Simulation summary

WC predicts that Hf3ZrN4 (Pm-3m) has an electronic density of states near the Fermi level (within about 0.2 eV) of 0.320 states/eV per atom.